Computed values

compound	symmetry	theory	electron effective mass along [100] [m₀]	me*[010] [m₀]	me* along c [m₀]
LiMnVO4	Cmcm, orthorhombic	r2SCAN+U	3.3	12	18